Computed values

Calculations on NaBaRuH7 (P-421m) with the learned potential PET-MAD, at its own relaxed structure and not DFT's yield an equilibrium volume predicted by a machine-learned interatomic potential of 12.25 A^3/atom, a formation energy from geometry optimization with a machine learning interatomic potential alone of -0.436 eV per atom and a ΔE_hull from MLFF-only structural relaxation of -6 meV atom⁻¹.

With the learned potential PET-MAD, at its own relaxed structure and not DFT's, we obtain for tetragonal CsAl₂F₇ (P4/mmm) an equilibrium volume predicted by a machine-learned interatomic potential of 13.90 A^3/atom, a formation energy from geometry optimization with a machine learning interatomic potential alone of -3.686 eV per atom and a ΔE_hull from MLFF-only structural relaxation of 60 meV atom⁻¹.

Calculations on orthorhombic KLiMnO₃ (Cmcm) with the learned potential PET-OMATPES, at its own relaxed structure and not DFT's yield an equilibrium volume predicted by a machine-learned interatomic potential of 12.65 A^3/atom, a formation energy from geometry optimization with a machine learning interatomic potential alone of -2.001 eV per atom and a ΔE_hull from MLFF-only structural relaxation of 108 meV atom⁻¹.

With a learned potential, which relaxed it where DFT didn't, we obtain for tetragonal BaPdPb₆ (I4/m) an equilibrium volume predicted by a machine-learned interatomic potential of 30.17 A^3/atom, a formation energy from geometry optimization with a machine learning interatomic potential alone of -0.249 eV per atom and a ΔE_hull from MLFF-only structural relaxation of 84 meV atom⁻¹.

With a learned potential, which relaxed it where DFT didn't, we obtain for monoclinic YAuTe₂ (C2/m) an equilibrium volume predicted by a machine-learned interatomic potential of 31.72 A^3/atom, a formation energy from geometry optimization with a machine learning interatomic potential alone of -0.873 eV per atom and a ΔE_hull from MLFF-only structural relaxation of 187 meV atom⁻¹.

With the learned potential PET-MAD, at its own relaxed structure and not DFT's, we obtain for cubic Cs₆Bi₂F (Fm-3m) an equilibrium volume predicted by a machine-learned interatomic potential of 46.72 A^3/atom, a formation energy from geometry optimization with a machine learning interatomic potential alone of -0.986 eV per atom and a ΔE_hull from MLFF-only structural relaxation of 55 meV atom⁻¹.

Calculations on cubic MnPuF₆ (Fm-3m) with the learned potential PET-OMATPES, at its own relaxed structure and not DFT's yield an equilibrium volume predicted by a machine-learned interatomic potential of 18.94 A^3/atom, a formation energy from geometry optimization with a machine learning interatomic potential alone of -3.520 eV per atom and a ΔE_hull from MLFF-only structural relaxation of 21 meV atom⁻¹.

Calculations on monoclinic La₃NiO₆ (P2/m) with the learned potential PET-OMATPES, at its own relaxed structure and not DFT's yield an equilibrium volume predicted by a machine-learned interatomic potential of 14.81 A^3/atom, a formation energy from geometry optimization with a machine learning interatomic potential alone of -3.042 eV per atom and a ΔE_hull from MLFF-only structural relaxation of 58 meV atom⁻¹.

Calculations on monoclinic K₃CO₄ (C2) with the learned potential PET-MAD, at its own relaxed structure and not DFT's yield an equilibrium volume predicted by a machine-learned interatomic potential of 17.28 A^3/atom, a formation energy from geometry optimization with a machine learning interatomic potential alone of -1.677 eV per atom and a ΔE_hull from MLFF-only structural relaxation of 64 meV atom⁻¹.

Calculations on Mn2RhSb3 (P63/mmc) with a learned potential, which relaxed it where DFT didn't yield an equilibrium volume predicted by a machine-learned interatomic potential of 24.69 A^3/atom, a formation energy from geometry optimization with a machine learning interatomic potential alone of 0.397 eV per atom and a ΔE_hull from MLFF-only structural relaxation of 724 meV atom⁻¹.

Calculations on orthorhombic Gd₆PdZn₂ (Immm) with a learned potential, which relaxed it where DFT didn't yield an equilibrium volume predicted by a machine-learned interatomic potential of 26.14 A^3/atom, a formation energy from geometry optimization with a machine learning interatomic potential alone of -0.301 eV per atom and a ΔE_hull from MLFF-only structural relaxation of 49 meV atom⁻¹.

With a learned potential, which relaxed it where DFT didn't, we obtain for cubic MnPdAs (F-43m) an equilibrium volume predicted by a machine-learned interatomic potential of 17.49 A^3/atom, a formation energy from geometry optimization with a machine learning interatomic potential alone of -0.375 eV per atom and a ΔE_hull from MLFF-only structural relaxation of 60 meV atom⁻¹.

With a learned potential, which relaxed it where DFT didn't, we obtain for rhombohedral Sr₄Co₄O₁₁ (R-3m) an equilibrium volume predicted by a machine-learned interatomic potential of 12.53 A^3/atom, a formation energy from geometry optimization with a machine learning interatomic potential alone of -2.005 eV per atom and a ΔE_hull from MLFF-only structural relaxation of 116 meV atom⁻¹.

With a learned potential, which relaxed it where DFT didn't, we obtain for orthorhombic La₂Au₂ZnGe (Pmc2₁) an equilibrium volume predicted by a machine-learned interatomic potential of 22.55 A^3/atom, a formation energy from geometry optimization with a machine learning interatomic potential alone of -0.767 eV per atom and a ΔE_hull from MLFF-only structural relaxation of 20 meV atom⁻¹.

Calculations on rhombohedral Ti₇Ta₂C₆ (R-3) with a learned potential, which relaxed it where DFT didn't yield an equilibrium volume predicted by a machine-learned interatomic potential of 12.15 A^3/atom, a formation energy from geometry optimization with a machine learning interatomic potential alone of -0.771 eV per atom and a ΔE_hull from MLFF-only structural relaxation of 50 meV atom⁻¹.

Calculations on orthorhombic HfI₂Cl (Amm2) with the learned potential PET-MAD, at its own relaxed structure and not DFT's yield an equilibrium volume predicted by a machine-learned interatomic potential of 38.02 A^3/atom, a formation energy from geometry optimization with a machine learning interatomic potential alone of -1.330 eV per atom and a ΔE_hull from MLFF-only structural relaxation of 15 meV atom⁻¹.

With a learned potential, which relaxed it where DFT didn't, we obtain for cubic CsRbO (F-43m) an equilibrium volume predicted by a machine-learned interatomic potential of 27.40 A^3/atom, a formation energy from geometry optimization with a machine learning interatomic potential alone of -1.100 eV per atom and a ΔE_hull from MLFF-only structural relaxation of 34 meV atom⁻¹.

With a learned potential, which relaxed it where DFT didn't, we obtain for tetragonal YNi₈BeSi₄ (I4/mcm) an equilibrium volume predicted by a machine-learned interatomic potential of 11.79 A^3/atom, a formation energy from geometry optimization with a machine learning interatomic potential alone of -0.617 eV per atom and a ΔE_hull from MLFF-only structural relaxation of 31 meV atom⁻¹.